Calculated properties

Formula	Theory	Remark	Thermochemical threshold energy at 0 K [eV]
MoCl(CO)3⁻ formation through loss of neutral CO in DEA to gaseous MoCl(CO)4	r2SCAN-D4//ωB97X-D3(BJ)	not checked against measurements	-2.34
reaction NbF2Cl3(g) + e⁻ → NbF2Cl2⁺(g) + Cl⁻(g) + e⁻	r2SCAN-D4//ωB97X-D3(BJ)	not checked against measurements	7.75
gas-phase dissociative ionization e⁻ + HfCl2(NEt2) → HfCl(NEt2)⁺ (rearranged) + Cl + 2 e⁻	r2SCAN-D4//ωB97X-D3(BJ)	not checked against measurements	11.29
dissociation of an isolated F3NO molecule into NF3 and O⁻ upon capture of a free electron	CCSD(T)//ωB97X-D3(BJ)	not checked against measurements	1.41